Compound  System  Theory  Remark  Energy of the substitutional Bi above the most stable state of Bi there [eV]  Energy of the pair of substitutional Bi and a vacancy on Cu sites above the most stable state of Bi there [eV]
Bi diffusion along the coincidence interface of Cu(111) with Ru(0001)  matched at 13:12 surface cells, rotated by 16.1°, Ru strained by -2.7% and -2.7%  r2SCAN meta-GGA  this method missed its lab check; an idealized interface  0.00  0.17